When gaseous Zr2(thd)2(OiPr)6 (from the crystal with space group P-1, 1 formula unit per primitive cell, an ordered model of a disordered crystal) is calculated with rev-vdW-DF2, the lowest harmonic wavenumber is 10 cm⁻¹.